DFT results

[r2SCAN] Cr₂Sr₅N₆ in No. 15: hole eff. mass (b direction) = 2.3 m0, mh at 3° to [100] = 3.0 m0, hole effective mass at 3 degrees from the direction perpendicular to the ab plane = 16 m0
[r2SCAN] IrYBa₃O₆ in No. 167: basal-plane hole effective mass = 6.2 m0, mh* along c = 6.7 m0